Computed values

## Y2Au3Zn4Ga in P-4m2, no. 115
r2SCAN meta-GGA results
width of the hyperbolic frequency range: 0.00 eV
interband ε2 averaged over 800–2500 nm: 37

## La2Pd5Ga5 in Pmmm, no. 47
r2SCAN meta-GGA results
width of the hyperbolic frequency range: 0.00 eV
interband ε2 averaged over 800–2500 nm: 39

## Mg3Rh2Pd in Cmmm
r2SCAN meta-GGA results
width of the hyperbolic frequency range: 0.00 eV
interband ε2 averaged over 800–2500 nm: 23

## Ca2Au3Ga2 in Cmcm, no. 63
r2SCAN meta-GGA results
width of the hyperbolic frequency range: 0.00 eV
interband ε2 averaged over 800–2500 nm: 41

## BaSrPd4Ge2 in P-6m2, no. 187
r2SCAN meta-GGA results
width of the hyperbolic frequency range: 0.78 eV
interband ε2 averaged over 800–2500 nm: 6.2

## Y3Ru2Cu in P4/mmm, no. 123
r2SCAN meta-GGA results
width of the hyperbolic frequency range: 0.00 eV
interband ε2 averaged over 800–2500 nm: 35

## Nb2Ge in I4/mmm, no. 139
r2SCAN meta-GGA results
width of the hyperbolic frequency range: 0.00 eV
interband ε2 averaged over 800–2500 nm: 43

## Ca2Pd2Al3 in C2/m, no. 12
r2SCAN meta-GGA results
width of the hyperbolic frequency range: 0.00 eV
interband ε2 averaged over 800–2500 nm: 32